PBEsol ΔSCF on r²SCAN+rVV10 geometries run on amorphous Al2O3 with 7.2 F per nm², surface Al atom (bonded to 4 O, and to F of the adsorbate; 3.0 Å below the adsorbate-free surface's top heavy atom) beside reacted HF (split into F (on Al) and H (on O)), coverage 0.90 per nm² (remark: its lab check passed, but had no case like this; one small patch, and a learned potential made the glass; the surface is metastable, as it has a lower form; its calibration, in a metal, may not carry over; other products may be lower) finished: Al 2p3/2 core-electron binding energy (CEBE) from the adsorbate-free substrate's vacuum level on a scale anchored to one measured line = 81.59 eV